Computed values

Compound  Case  Functional  Remark  Result
beta-Ga₂O₃  carbon dopant on an oxygen site, on the O site with 3 Ga neighbours at a mean 1.91 Å, net spin 1 μB at charge +3 and 0 μB at charge +2, in a metastable form at charge +3  DD-r²SCAN  it has rearranged away from the named sites; one charge is never the lowest (negative U); the host also self-traps holes; such values missed their lab check  vertical PL energy, valence band hole captured by the defect at q = +2 0.99 eV; vertical excitation energy from the VBM to the defect level, initial charge state +3 4.00 eV
BuOH adsorbed on amorphous Al2O3 with 7.2 OH per nm²  coverage 0.90 per nm², intact  r²SCAN+rVV10  one small patch, and a learned potential made the glass; the surface is metastable, as it has a lower form  Bader charge on the adsorbate (net, positive for electron loss) -0.01 e; VL shift upon adsorption -0.58 eV
thermal atomic layer deposition of Ru on Ru(0001) using [RuCl₂(CO)₃]2 and O₂  doses: 10 Pa for 2 s then 100 Pa for 10 s, with 5 s purges  a mean-field microkinetic model on optB88-vdW//rev-vdW-DF2 (worse than guessing on published processes)  this model missed its lab check; the model has no sink for the precursor's carbon, so any that stays limits growth; no growth of Ru, with solid RuO2 favoured; that may be false, as this functional puts deposition too far uphill  net growth per cycle (GPC) of Ru at 100 °C 0.00 atoms/nm²; net growth per cycle (GPC) of Ru at 200 °C 0.00 atoms/nm²; net growth per cycle (GPC) of Ru at 300 °C 0.00 atoms/nm²; net growth per cycle (GPC) of Ru at 400 °C 0.00 atoms/nm²
interstitial H in amorphous In-Zn oxide (In:Zn = 1:1)  162-atom sample no. 5  DD-PBE0  a learned potential made the glass; not checked against measurements  position of the (+1/-1) defect level below the bottom of the conduction band (energetically most favourable site for each charge, hydride centres only at -1) -0.81 eV; depth of the thermodynamic transition level ε(+1/-1) below the CBM, using the most stable site for each charge -0.62 eV